r2SCAN+rVV10 gives Al/H co-doped o-Hf0.5Zr0.5O2 (nonpolar Pbcn, Al on 6.25% of cation sites, H on 3.12% of anion sites) (fully relaxed Hf15Zr15Al2O62H2 supercell, one special quasi-random structure) (remark: not checked against measurements) a shortest pseudocubic lattice parameter of 4.942 angstrom, an intermediate axis length of the pseudocubic unit cell of 5.163 angstrom and a length of the longest pseudocubic cell edge of 5.629 angstrom.
r2SCAN+rVV10 predicts that nonpolar orthorhombic HfO2 (space group Pbcn) containing uncompensated V_O on 3.12% of the O sites (lattice-matched to the (001) plane of the polar phase at -2% biaxial strain, in its own lowest-energy orientation, Hf32O62 supercell) (remark: not checked against measurements) has a shortest pseudocubic lattice parameter of 4.915 angstrom, an intermediate axis length of the pseudocubic unit cell of 5.126 angstrom and a length of the longest pseudocubic cell edge of 5.692 angstrom.
LDA predicts that Pca2₁ ZrO2 with 12.5% La on cation sites, compensated by vacancies on 3.12% of O sites (in-plane lattice fixed to the polar phase's (001) plane at -2% biaxial strain, most stable orientation of this phase, one Zr28La4O62 special quasirandom structure) (remark: not checked against measurements; the best-oriented polar phase is strongly distorted) has a shortest pseudocubic lattice parameter of 4.992 angstrom, an intermediate axis length of the pseudocubic unit cell of 5.099 angstrom and a length of the longest pseudocubic cell edge of 5.266 angstrom.
LDA predicts that Pca2₁ HfO2 with 6.25% Y on cation sites, compensated by vacancies on 1.56% of O sites (in-plane lattice fixed to the polar phase's (001) plane at +1% biaxial strain, most stable orientation of this phase, one Hf30Y2O63 special quasirandom structure) (remark: not checked against measurements) has a shortest pseudocubic lattice parameter of 4.967 angstrom, an intermediate axis length of the pseudocubic unit cell of 5.042 angstrom and a length of the longest pseudocubic cell edge of 5.246 angstrom.
LDA gives tetragonal Hf0.5Zr0.5O2:Al,Mo (P42/nmc, 12.5% Al and 6.25% Mo relative to all cations) (fully relaxed Hf13Zr13Al4Mo2O64 supercell, one special quasi-random structure) (remark: not checked against measurements; the tetragonal cell is distorted, and is tetragonal only on average) a shortest pseudocubic lattice parameter of 4.979 angstrom, an intermediate axis length of the pseudocubic unit cell of 4.991 angstrom and a length of the longest pseudocubic cell edge of 5.141 angstrom.
r2SCAN+rVV10 gives tetragonal Hf0.5Zr0.5O2:Y,V (P42/nmc, 9.38% Y and 9.38% V relative to all cations) (fully relaxed Hf13Zr13Y3V3O64 supercell, one special quasi-random structure) (remark: not checked against measurements) a shortest pseudocubic lattice parameter of 5.077 angstrom, an intermediate axis length of the pseudocubic unit cell of 5.103 angstrom and a length of the longest pseudocubic cell edge of 5.194 angstrom.
LDA gives polar orthorhombic (Pca21) ZrO2 with Ga on 12.5% of the cation sites and compensating vacancies on 3.12% of the O sites (clamped to the polar phase's (001) plane at -2% biaxial strain, in its own lowest orientation, one quasi-random Zr28Ga4O62 cell) (remark: not checked against measurements) a shortest pseudocubic lattice parameter of 4.902 angstrom, an intermediate axis length of the pseudocubic unit cell of 5.087 angstrom and a length of the longest pseudocubic cell edge of 5.228 angstrom.
r2SCAN+rVV10 gives Pca2₁ ZrO2 with 6.25% Lu on cation sites, compensated by vacancies on 1.56% of O sites (in-plane lattice fixed to the polar phase's (001) plane at 0% biaxial strain, most stable orientation of this phase, one Zr30Lu2O63 special quasirandom structure) (remark: not checked against measurements) a shortest pseudocubic lattice parameter of 5.071 angstrom, an intermediate axis length of the pseudocubic unit cell of 5.106 angstrom and a length of the longest pseudocubic cell edge of 5.274 angstrom.
PBEsol predicts that monoclinic (P21/c) HfO2 with Na on 6.25% of the cation sites and compensating vacancies on 4.69% of the O sites (stress-free, one quasi-random Hf30Na2O61 cell) (remark: not checked against measurements) has a shortest pseudocubic lattice parameter of 5.110 angstrom, an intermediate axis length of the pseudocubic unit cell of 5.172 angstrom and a length of the longest pseudocubic cell edge of 5.291 angstrom.
PBEsol predicts that tetragonal HfO2:Sc,W (P42/nmc, 12.5% Sc and 6.25% W relative to all cations) (fully relaxed Hf26Sc4W2O64 supercell, one special quasi-random structure) (remark: not checked against measurements; the tetragonal cell is distorted, and is tetragonal only on average) has a shortest pseudocubic lattice parameter of 5.040 angstrom, an intermediate axis length of the pseudocubic unit cell of 5.067 angstrom and a length of the longest pseudocubic cell edge of 5.191 angstrom.
r2SCAN predicts that K-doped monoclinic Hf0.5Zr0.5O2 (P21/c) with K on 6.25% of cation sites and charge-compensating vacancies on 4.69% of O sites (fully relaxed Hf15Zr15K2O61 supercell, one special quasi-random structure) (remark: not checked against measurements) has a shortest pseudocubic lattice parameter of 5.131 angstrom, an intermediate axis length of the pseudocubic unit cell of 5.226 angstrom and a length of the longest pseudocubic cell edge of 5.334 angstrom.
r2SCAN predicts that antipolar Pbca-ZrO2 with 6.25% of the host cations replaced by germanium and 6.25% by tin (fully relaxed Zr28Ge2Sn2O64 supercell, one special quasi-random structure) (remark: not checked against measurements) has a shortest pseudocubic lattice parameter of 5.035 angstrom, an intermediate axis length of the pseudocubic unit cell of 5.080 angstrom and a length of the longest pseudocubic cell edge of 5.235 angstrom.
LDA gives tetragonal HfO2:Sr,W (P42/nmc, 6.25% Sr and 6.25% W relative to all cations) (fully relaxed Hf28Sr2W2O64 supercell, one special quasi-random structure) (remark: not checked against measurements; the tetragonal cell is distorted, and is tetragonal only on average) a shortest pseudocubic lattice parameter of 5.069 angstrom, an intermediate axis length of the pseudocubic unit cell of 5.078 angstrom and a length of the longest pseudocubic cell edge of 5.095 angstrom.
LDA gives tetragonal HfO2:Sc,V (P42/nmc, 9.38% Sc and 9.38% V relative to all cations) (fully relaxed Hf26Sc3V3O64 supercell, one special quasi-random structure) (remark: not checked against measurements; the tetragonal cell is distorted, and is tetragonal only on average) a shortest pseudocubic lattice parameter of 4.972 angstrom, an intermediate axis length of the pseudocubic unit cell of 5.019 angstrom and a length of the longest pseudocubic cell edge of 5.118 angstrom.
PBEsol gives non-polar orthorhombic (Pbcn) HfO2 with Al on 9.38% of the cation sites and V on 9.38% of the cation sites (stress-free, one quasi-random Hf26Al3V3O64 cell) (remark: not checked against measurements) a shortest pseudocubic lattice parameter of 4.831 angstrom, an intermediate axis length of the pseudocubic unit cell of 5.108 angstrom and a length of the longest pseudocubic cell edge of 5.650 angstrom.
PBEsol gives the antipolar Pbca phase of Hf0.5Zr0.5O2 with Gd substituted on 12.5% of the cation sites and 3.12% of the O sites vacant for charge compensation (in-plane lattice fixed to the polar phase's (001) plane at -2% biaxial strain, most stable orientation of this phase, one Hf14Zr14Gd4O62 special quasirandom structure) (remark: not checked against measurements) a shortest pseudocubic lattice parameter of 4.979 angstrom, an intermediate axis length of the pseudocubic unit cell of 5.152 angstrom and a length of the longest pseudocubic cell edge of 5.289 angstrom.
PBEsol gives cation–anion co-doped tetragonal Hf0.5Zr0.5O2 (P42/nmc) with Y on 3.12% of cation sites and F on 1.56% of anion sites (fully relaxed Zr16Hf15YO63F supercell, one special quasi-random structure) (remark: not checked against measurements) a shortest pseudocubic lattice parameter of 5.067 angstrom, an intermediate axis length of the pseudocubic unit cell of 5.068 angstrom and a length of the longest pseudocubic cell edge of 5.181 angstrom.
r2SCAN+rVV10 gives the antipolar Pbca phase of Hf0.5Zr0.5O2 with Sr substituted on 3.12% of the cation sites and 1.56% of the O sites vacant for charge compensation (in-plane lattice fixed to the polar phase's (111) plane at +1% biaxial strain, most stable orientation of this phase, one Zr16Hf15SrO63 special quasirandom structure) (remark: not checked against measurements) a shortest pseudocubic lattice parameter of 5.057 angstrom, an intermediate axis length of the pseudocubic unit cell of 5.111 angstrom and a length of the longest pseudocubic cell edge of 5.280 angstrom.
r2SCAN gives antipolar Pbca-Hf0.5Zr0.5O2 with 3.12% of the host cations replaced by calcium and 6.25% by tantalum (fully relaxed Zr15Hf14Ta2CaO64 supercell, one special quasi-random structure) (remark: not checked against measurements) a shortest pseudocubic lattice parameter of 5.024 angstrom, an intermediate axis length of the pseudocubic unit cell of 5.082 angstrom and a length of the longest pseudocubic cell edge of 5.248 angstrom.
r2SCAN gives silver-doped tetragonal ZrO2 (space group P42/nmc) with Ag on 6.25% of its cation sites and compensating vacancies on 4.69% of its O sites (fully relaxed Zr30Ag2O61 supercell, one special quasi-random structure) (remark: not checked against measurements; the tetragonal cell has distorted in this method) a shortest pseudocubic lattice parameter of 5.124 angstrom.
LDA gives the antipolar Pbca phase of Hf0.5Zr0.5O2 with Zn substituted on 3.12% of the cation sites and 1.56% of the O sites vacant for charge compensation (in-plane lattice fixed to the polar phase's (001) plane at 0% biaxial strain, most stable orientation of this phase, one Zr16Hf15ZnO63 special quasirandom structure) (remark: not checked against measurements) a shortest pseudocubic lattice parameter of 4.995 angstrom, an intermediate axis length of the pseudocubic unit cell of 5.015 angstrom and a length of the longest pseudocubic cell edge of 5.190 angstrom.